## W8MnAl (Cmmm)
r²SCAN results
net magnetization: 0.0 μB/atom

## Cs2PdSi5Se4S8 (I4/mcm), (100) surface
r²SCAN results
ionisation energy: 5.2 eV